{"formula": "amorphous InGaZnO4", "case": "Ga atom (bonded to 4 O; 3.86 Å from the defect) at an O vacancy holding two H (charge +2; as one H on metal and a hydroxyl; the missing O was bonded to 3 In and 1 Zn; nearest metals In at 1.8 Å, Zn at 2.0 Å, In at 2.4 Å, In at 2.6 Å and Ga at 3.5 Å)", "xc": "LAK on r²SCAN geometries", "remark": "such values missed their lab check; a learned potential made the glass; includes a lasting rearrangement of the glass", "C_Q(⁷¹Ga) [MHz]": 9.9}